{"formula": "SnSi4C2Ge3", "sg": "Cm", "case": "+2% biaxial strain in the (001) plane", "xc": "AM05", "mean density of states in a window of roughly ±0.2 eV centred on E_F [states/eV per atom]": 0.057}
{"formula": "NbSSe", "sg": "P-6m2, #187", "case": "(0001) plane strained biaxially by +0.75%", "xc": "PBE+D3(BJ)", "average volume per atom [Å³/atom]": 20}
{"formula": "CsKHfF6", "sg": "P3m1, #156", "case": "(0001) plane strained biaxially by +1.2%", "xc": "PBEsol", "calculated min. direct gap [eV]": 7.188}
{"formula": "RhCo3", "sg": "Cmmm, #65", "case": "(010) plane strained biaxially by +1.6%", "xc": "PBE", "longest center-to-vertex distance in the Co coordination polyhedron [angstrom]": 2.627, "out-of-plane strain normal to (010) [%]": -2.007}
{"formula": "CaBrCl (calcium bromide chloride)", "sg": "P2/m, #10", "case": "+2.4% biaxial strain parallel to (001), zero out-of-plane strain", "xc": "HSE06", "calculated energy band gap [eV]": 6.2}
{"formula": "Be2C (beryllium carbide)", "sg": "Fm-3m, #225", "case": "-2.25% uniaxial deformation along [111]", "xc": "PBE", "directionally averaged hole effective mass (harmonic mean) [m₀]": 0.297}
{"formula": "CoAgCu2", "sg": "Pmm2, #25", "case": "-1.6% uniaxial deformation along [001]", "xc": "PET-OMat-S (machine-learned potential)", "average volume per atom [Å³/atom]": 13}
{"formula": "Cs2Ni6O7", "sg": "Pnnm, #58", "xc": "PBE+U", "average volume per atom [Å³/atom]": 14}
{"formula": "demicheleite-(Br) (bismuth sulfobromide)", "xc": "PBE+D3(BJ)", "calculated energy band gap [eV]": 1.9, "measured": "optical gap = 1.96 eV (optical absorption)"}
{"formula": "ordered W0.25Mo0.75N", "sg": "P2/m, #10", "xc": "r²SCAN", "average volume per atom [Å³/atom]": 10}
{"formula": "PtPdIn2", "sg": "C2/m, #12", "xc": "PET-OMAD-S (machine-learned potential)", "enthalpy of formation [eV/atom]": -0.3}
{"formula": "CaMgF4", "sg": "Cmmm, #65", "case": "+2.4% uniaxial deformation along [100]", "xc": "PBE", "lattice parameter along the a axis [angstrom]": 7.145, "length of lattice vector b [angstrom]": 7.130, "length of lattice vector c [angstrom]": 3.287, "mass density [g cm⁻³]": 2.784, "mean distance to the closest neighbouring atom [angstrom]": 2.081, "shortest Ca–X distance (X in the first shell) [angstrom]": 2.262}